Simulation summary

reaction of Si(NH₂)F₂-NH₂ (SiN cluster model) with liquid water to break the Si-N bond, associative reaction in pure water with 3 more waters included explicitly / PBE0-D3(BJ)/SMD//B3LYP-D4 (remark: this method missed its lab check; ωB97M-V's Si-N barriers are far below those from measured etch rates) / Gibbs energy barrier at 25 °C (largest rise from the reactants or any minimum reached first) 34.5 kJ/mol / log10 of the Eyring rate per bond in s⁻¹ (25 °C, in pure water) 6.7
Si–N bond cleavage in SiH(NH₂)₂–NHSiH₃ (cluster model of H-rich nitride or polysilazane) by HF in aqueous solution, 3 extra explicit H2O, [etchant] = 1 M, associative pathway / ωB97M-V/C-PCM//B3LYP-D4 (remark: this method missed its lab check; probably overstates the barrier, as another protonated group would leave first; ωB97M-V's Si-N barriers are far below those from measured etch rates) / Gibbs energy barrier at 25 °C (largest rise from the reactants or any minimum reached first) 68.1 kJ/mol / log10 of the Eyring rate per bond in s⁻¹ (25 °C, 1 mol/L of etchant) 0.9
Si–H bond breaking by F⁻ attack on Si(GeH₃)(OH)₂-H in water (cluster model for SiGe), 3 additional explicit water molecules, 1 M etchant, associative pathway, not the lowest path found / ωB97M-V/SMD//B3LYP-D4 (remark: this method missed its lab check) / Gibbs energy barrier at 25 °C (largest rise from the reactants or any minimum reached first) 77.4 kJ/mol
the aqueous cleavage of the Si-N bond of SiF2-NH in the ring SiF2NH(SiH2NH)2 (a cluster model of silicon nitride) by acid hydrolysis with H3O⁺, 3 further explicit waters, etchant at 1 mol/L, associative path / ωB97M-V/C-PCM//B3LYP-D4 (remark: this method missed its lab check; ωB97M-V's Si-N barriers are far below those from measured etch rates) / Gibbs energy barrier at 25 °C (largest rise from the reactants or any minimum reached first) 62.0 kJ/mol / log10 of the Eyring rate per bond in s⁻¹ (25 °C, 1 mol/L of etchant) 1.9
reaction of Si(CH₃)₃-OSi(CH₃)₃ with the OH⁻ ion in water that breaks the Si-O bond, 3 extra explicit H2O, [etchant] = 1 M, associative pathway / ωB97M-V/C-PCM//B3LYP-D4 (remark: this method missed its lab check) / Gibbs energy barrier at 25 °C (largest rise from the reactants or any minimum reached first) 91.2 kJ/mol / log10 of the Eyring rate per bond in s⁻¹ (25 °C, 1 mol/L of etchant) -3.2
aqueous ZrF₃-OZr(OH)₃ + HF + H₃O⁺ reaction (Zr–O cleavage, ZrO₂ cluster model), 3 additional explicit water molecules, 1 M preassociated etchant, incoming ligand binds to the metal first / LC-ωPBE-D3(BJ)/SMD//B3LYP-D4 (remark: this method missed its lab check; the metal has fewer neighbors than in many solids, so may react far more easily than its film; the metal may hold too few waters; ωB97M-V's barriers on metals are below measured ones; forms with a further bridge, which can be much lower, were left out) / Gibbs energy barrier at 25 °C (largest rise from the reactants or any minimum reached first) 58.0 kJ/mol / log10 of the Eyring rate per bond in s⁻¹ (25 °C, 1 mol/L of preassociated etchant) 2.6
the aqueous cleavage of the Ge-Si bond of GeH2(SiH3)-SiH3 (a cluster model of SiGe) by water (helped by HF), 3 further explicit waters, etchant at 1 mol/L, direct path with no adduct / ωB97M-V/SMD//B3LYP-D4 (remark: this method missed its lab check; ωB97M-V's barriers for Ge and SiGe are far above those from measured etch rates) / Gibbs energy barrier at 25 °C (largest rise from the reactants or any minimum reached first) 182.9 kJ/mol / log10 of the Eyring rate per bond in s⁻¹ (25 °C, 1 mol/L of etchant) -19.2 / log10 of the second-order Eyring rate constant per bond in L mol⁻¹ s⁻¹ (25 °C, dilute limit) -19.2
aqueous cleavage of the Zn-O bond of Zn(OH)(H2O)2-OIn(OH)2(H2O) (a cluster model of an oxide of In, Ga, Zn or Sn, such as IGZO or ITO) by H2O2 (keeping its O-O bond), with 3 extra explicit water molecules and 1 M etchant, route where the new group first attaches to the metal / PBE0-D3(BJ)/SMD//B3LYP-D4 (remark: this method missed its lab check; the metal has fewer neighbors than in many solids, so may react far more easily than its film; the metal may hold too few waters; ωB97M-V's barriers on metals are below measured ones; forms with a further bridge, which can be much lower, were left out) / Gibbs energy barrier at 25 °C (largest rise from the reactants or any minimum reached first) 36.5 kJ/mol / log10 of the Eyring rate per bond in s⁻¹ (25 °C, 1 mol/L of etchant) 6.4
the aqueous cleavage of the Si-O bond of Si(OH)2F-OSi(OH)3 (a cluster model of SiO2) by water (helped by H2PO4⁻), 3 further explicit waters, etchant at 1 mol/L, an alternative to the lowest path found, associative path / r²SCAN-D4/SMD//B3LYP-D4 (remark: this method missed its lab check) / Gibbs energy barrier at 25 °C (largest rise from the reactants or any minimum reached first) 61.3 kJ/mol
the aqueous oxidation of the Si-Si bond of SiH2(OH)-Si(OH)3 (a cluster model of silicon) by HO2⁻, 3 further explicit waters, etchant at 1 mol/L, an alternative to the lowest path found, multistep oxidation / ωB97M-V/C-PCM//B3LYP-D4 (remark: this method missed its lab check) / Gibbs energy barrier at 25 °C (largest rise from the reactants or any minimum reached first) 42.7 kJ/mol
aqueous reaction Si(NHSiH₃)₂(NH₂)-NH₂ + HF₂⁻ (Si–N scission, SiN_x cluster model), 3 additional explicit water molecules, 1 M etchant, associative pathway, not the lowest path found / ωB97M-V/C-PCM//B3LYP-D4 (remark: this method missed its lab check; ωB97M-V's Si-N barriers are far below those from measured etch rates) / Gibbs energy barrier at 25 °C (largest rise from the reactants or any minimum reached first) 55.2 kJ/mol
the aqueous cleavage of the Si-N bond of Si(OH)3-NHSiF3 (a cluster model of silicon nitride) by HF, 3 further explicit waters, etchant at 1 mol/L, associative path / ωB97M-V/SMD//B3LYP-D4 (remark: this method missed its lab check; ωB97M-V's Si-N barriers are far below those from measured etch rates) / Gibbs energy barrier at 25 °C (largest rise from the reactants or any minimum reached first) 56.6 kJ/mol / log10 of the Eyring rate per bond in s⁻¹ (25 °C, 1 mol/L of etchant) 2.9 / log10 of the second-order Eyring rate constant per bond in L mol⁻¹ s⁻¹ (25 °C, dilute limit) 2.9
Hf(OH)₂F–OHf(OH)₃ + H2O (aqueous Hf–O cleavage, HfO₂ cluster model), model with 3 extra explicit waters, bond hydrolysis in pure water / r²SCAN-D4/SMD//B3LYP-D4 (remark: this method missed its lab check; the metal has fewer neighbors than in many solids, so may react far more easily than its film; the metal may hold too few waters; ωB97M-V's barriers on metals are below measured ones; forms with a further bridge, which can be much lower, were left out) / Gibbs energy barrier at 25 °C (largest rise from the reactants or any minimum reached first) 51.4 kJ/mol / log10 of the Eyring rate per bond in s⁻¹ (25 °C, in pure water) 3.8
the aqueous oxidation of the Ge-Ge bond of GeHF2-GeH3 (a cluster model of germanium) by H2O2, 3 further explicit waters, etchant at 1 mol/L, multistep oxidation / LC-ωPBE-D3(BJ)/SMD//B3LYP-D4 (remark: this method missed its lab check; ωB97M-V's barriers for Ge and SiGe are far above those from measured etch rates) / Gibbs energy barrier at 25 °C (largest rise from the reactants or any minimum reached first) 140.4 kJ/mol / log10 of the Eyring rate per bond in s⁻¹ (25 °C, 1 mol/L of etchant) -11.8
aqueous YCl₂(H₂O)-OY(OH)₂(H₂O) + HF reaction (Y–O cleavage, Y₂O₃ cluster model), with 3 extra explicit water molecules and 1 M etchant, route where the new group first attaches to the metal / PBE0-D3(BJ)/SMD//B3LYP-D4 (remark: this method missed its lab check; the metal has fewer neighbors than in many solids, so may react far more easily than its film; the metal may hold too few waters; ωB97M-V's barriers on metals are below measured ones; forms with a further bridge, which can be much lower, were left out) / Gibbs energy barrier at 25 °C (largest rise from the reactants or any minimum reached first) 36.4 kJ/mol / log10 of the Eyring rate per bond in s⁻¹ (25 °C, 1 mol/L of etchant) 6.4
aqueous Si(OH)₃-OSiF₃ + HF reaction (Si–O cleavage, SiO₂ cluster model), 3 extra explicit H2O, [etchant] = 1 M, associative pathway / LC-ωPBE-D3(BJ)/SMD//B3LYP-D4 (remark: this method missed its lab check) / Gibbs energy barrier at 25 °C (largest rise from the reactants or any minimum reached first) 47.1 kJ/mol / log10 of the Eyring rate per bond in s⁻¹ (25 °C, 1 mol/L of etchant) 4.5
Si–N bond scission in Si(NH₂)₃-N(CH₃)SiH₃, a molecular model of SiCN, via acidic hydrolysis with H₃O⁺ in water, 3 extra explicit H2O, [etchant] = 1 M, associative pathway / r²SCAN-D4/SMD//B3LYP-D4 (remark: this method missed its lab check; probably overstates the barrier, as another protonated group would leave first; ωB97M-V's Si-N barriers are far below those from measured etch rates) / Gibbs energy barrier at 25 °C (largest rise from the reactants or any minimum reached first) 60.7 kJ/mol / log10 of the Eyring rate per bond in s⁻¹ (25 °C, 1 mol/L of etchant) 2.2
the aqueous cleavage of the Hf-O bond of Hf(OH)3-OSi(OH)3 (a cluster model of a silicate of Hf) by HCl, 3 further explicit waters, etchant at 1 mol/L, its parts already together, a path on which the metal first binds the new group / PBE0-D3(BJ)/SMD//B3LYP-D4 (remark: this method missed its lab check; rough, as its top isn't a saddle; the metal has fewer neighbors than in many solids, so may react far more easily than its film; the metal may hold too few waters; ωB97M-V's barriers on metals are below measured ones; forms with a further bridge, which can be much lower, were left out) / Gibbs energy barrier at 25 °C (largest rise from the reactants or any minimum reached first) 62.9 kJ/mol / log10 of the Eyring rate per bond in s⁻¹ (25 °C, 1 mol/L of preassociated etchant) 1.8
the aqueous oxidation of the Si-Ge bond of SiH2(GeH3)-GeH3 (a cluster model of SiGe) by ClO⁻, 3 further explicit waters, etchant at 1 mol/L, multistep oxidation / LC-ωPBE-D3(BJ)/SMD//B3LYP-D4 (remark: this method missed its lab check; ωB97M-V's barriers for Ge and SiGe are far above those from measured etch rates) / Gibbs energy barrier at 25 °C (largest rise from the reactants or any minimum reached first) 85.2 kJ/mol / log10 of the Eyring rate per bond in s⁻¹ (25 °C, 1 mol/L of etchant) -2.1
the aqueous cleavage of the Si-O bond of Si(OH)3-OTi(OH)3 (a cluster model of a silicate of Ti) by water (helped by H3PO4), 3 further explicit waters, etchant at 1 mol/L, associative path / ωB97M-V/C-PCM//B3LYP-D4 (remark: this method missed its lab check; the metal has fewer neighbors than in many solids, so may react far more easily than its film; the metal may hold too few waters; forms with a further bridge, which can be much lower, were left out) / Gibbs energy barrier at 25 °C (largest rise from the reactants or any minimum reached first) 101.4 kJ/mol / log10 of the Eyring rate per bond in s⁻¹ (25 °C, 1 mol/L of etchant) -5.0
aqueous InF₂(H₂O)-OIn(OH)₂(H₂O) + HF + H₃O⁺ reaction (In–O cleavage, In₂O₃ cluster model), 3 additional explicit water molecules, 1 M preassociated etchant, incoming ligand binds to the metal first / LC-ωPBE-D3(BJ)/SMD//B3LYP-D4 (remark: this method missed its lab check; rough, as its top isn't a saddle; the metal has fewer neighbors than in many solids, so may react far more easily than its film; the metal may hold too few waters; ωB97M-V's barriers on metals are below measured ones; forms with a further bridge, which can be much lower, were left out) / Gibbs energy barrier at 25 °C (largest rise from the reactants or any minimum reached first) 59.8 kJ/mol / log10 of the Eyring rate per bond in s⁻¹ (25 °C, 1 mol/L of preassociated etchant) 2.3
reaction Si(OH)₃-OAl(OH)₂(H₂O) + OH⁻ (aqueous Si–O cleavage, Al silicate cluster model), 3 extra explicit H2O, [etchant] = 1 M, associative pathway / ωB97M-V/SMD//B3LYP-D4 (remark: this method missed its lab check; the metal has fewer neighbors than in many solids, so may react far more easily than its film; the metal may hold too few waters; forms with a further bridge, which can be much lower, were left out) / Gibbs energy barrier at 25 °C (largest rise from the reactants or any minimum reached first) 113.1 kJ/mol / log10 of the Eyring rate per bond in s⁻¹ (25 °C, 1 mol/L of etchant) -7.0
the aqueous cleavage of the Ge-H bond of GeH(SiH3)F-H (a cluster model of SiGe) by OH⁻, 3 further explicit waters, etchant at 1 mol/L, an alternative to the lowest path found, associative path / r²SCAN-D4/SMD//B3LYP-D4 (remark: this method missed its lab check; rough, as a constrained structure stands in for a saddle; ωB97M-V's barriers for Ge and SiGe are far above those from measured etch rates) / Gibbs energy barrier at 25 °C (largest rise from the reactants or any minimum reached first) 83.5 kJ/mol
aqueous cleavage of the B-N bond of B(OH)2-NHBH2 (a cluster model of boron nitride) by HF, 3 extra explicit H2O, [etchant] = 1 M, associative pathway / PBE0-D3(BJ)/SMD//B3LYP-D4 (remark: this method missed its lab check) / Gibbs energy barrier at 25 °C (largest rise from the reactants or any minimum reached first) 63.9 kJ/mol / log10 of the Eyring rate per bond in s⁻¹ (25 °C, 1 mol/L of etchant) 1.6